{"formula": "Ho₆Co₂Al", "sg": "#71", "case": "(011) slab, outermost layer Al, subsurface Ho and, on the other side, outermost layer Ho, subsurface Ho₂Co", "xc": "r²SCAN", "mean surface energy [J/m²]": 1.25, "mean tensile surface stress averaged over directions [N/m]": 1.0}
{"formula": "chalcopyrite BeSiAs₂", "case": "(101) slab, outermost layer a half layer of As, subsurface Be", "xc": "r²SCAN", "mean surface energy [J/m²]": 1.15, "empty surface states below conduction bottom [eV]": 0.88, "mean tensile surface stress averaged over directions [N/m]": 2.7}
{"formula": "TaFeB", "sg": "#189", "case": "(112̄1) slab, outermost layer 2 B, subsurface 2 Ta and, on the other side, outermost layer FeB, subsurface Ta", "xc": "r²SCAN", "mean surface energy [J/m²]": 3.28, "mean tensile surface stress averaged over directions [N/m]": 2.7}
{"formula": "ErCu₄Al₈", "sg": "#139", "case": "(101) slab, outermost layer Al, subsurface Cu₂Al₂ and, on the other side, outermost layer Al, subsurface ErCu₂Al₂", "xc": "r²SCAN", "mean surface energy [J/m²]": 1.26, "mean tensile surface stress averaged over directions [N/m]": 1.9}
{"formula": "Sr₃Al₂Ge₄", "sg": "#12", "case": "(201̄) slab, outermost layer Ge, subsurface Al and, on the other side, outermost layer Ge, subsurface Sr", "xc": "r²SCAN", "mean surface energy [J/m²]": 0.85, "mean tensile surface stress averaged over directions [N/m]": -0.2}
{"formula": "La4Ni3O10", "sg": "I4/mmm", "case": "(103) surface, ending in O over NiO and, on the other side, ending in NiO over O", "xc": "r²SCAN", "mean surface energy [J/m²]": 1.38, "mean tensile surface stress averaged over directions [N/m]": 1.0}
{"formula": "LaMnIrGe2", "sg": "I-4m2", "case": "(103) surface, ending in Ir over Ge and, on the other side, ending in Mn over Ge", "xc": "r²SCAN", "mean surface energy [J/m²]": 1.14, "mean tensile surface stress averaged over directions [N/m]": 0.3}
{"formula": "WMo₂Se₂S₄", "sg": "#156", "case": "(0001) slab, outermost layer S, subsurface W, S and S and, on the other side, outermost layer Se, subsurface Mo, Se, S and Mo", "xc": "r2SCAN+rVV10", "mean surface energy [J/m²]": 0.20, "cleavage energy [meV/Å²]": 24.6, "mean tensile surface stress averaged over directions [N/m]": 0.0}
{"formula": "Ce₃BeCrS₇", "sg": "#173", "case": "(101̄0) slab, outermost layer S, subsurface 2 Cr and, on the other side, outermost layer S, subsurface S and Ce", "xc": "r²SCAN", "mean surface energy [J/m²]": 0.90, "mean tensile surface stress averaged over directions [N/m]": 0.6}
{"formula": "Ti₅Si₂P₂", "sg": "#64", "case": "(110) slab, outermost layer TiP, subsurface TiP and, on the other side, outermost layer Si, subsurface Ti", "xc": "r²SCAN", "mean surface energy [J/m²]": 2.20, "mean tensile surface stress averaged over directions [N/m]": 0.7}
{"formula": "Mg₇In", "sg": "#139", "case": "(001) slab, outermost layer 2 Mg, subsurface 2 Mg and MgIn and, on the other side, outermost layer 2 Mg, subsurface MgIn", "xc": "r²SCAN", "mean surface energy [J/m²]": 0.81, "mean tensile surface stress averaged over directions [N/m]": 0.7}
{"formula": "Ce₂Mo₂C₃", "sg": "#12", "case": "(001) slab, outermost layer C, subsurface Ce and, on the other side, outermost layer Ce, subsurface C", "xc": "r²SCAN", "mean surface energy [J/m²]": 1.77, "mean tensile surface stress averaged over directions [N/m]": 3.0}
{"formula": "MnAl₄", "sg": "#8", "case": "(010) slab, outermost layer Mn, subsurface Al and, on the other side, outermost layer Al, subsurface Al and Al", "xc": "r²SCAN", "mean surface energy [J/m²]": 1.24, "mean tensile surface stress averaged over directions [N/m]": 0.9}
{"formula": "Ca2Pd2Si", "sg": "Fdd2", "case": "(010) surface, ending in Si over Ca and, on the other side, ending in Ca over 2 Pd", "xc": "r²SCAN", "mean surface energy [J/m²]": 1.20, "mean tensile surface stress averaged over directions [N/m]": 1.2}
{"formula": "La₇Pd₃", "sg": "#186", "case": "(0001) slab, outermost layer La, subsurface 3 La and, on the other side, outermost layer 3 Pd, subsurface 3 La", "xc": "r²SCAN", "mean surface energy [J/m²]": 0.89, "mean tensile surface stress averaged over directions [N/m]": 0.0}
{"formula": "Ca₅Pt₃", "sg": "#140", "case": "(110) slab, outermost layer Ca₂Pt₂, subsurface 2 Ca and, on the other side, outermost layer 2 Ca, subsurface Pt", "xc": "r²SCAN", "mean surface energy [J/m²]": 0.90, "mean tensile surface stress averaged over directions [N/m]": 0.0}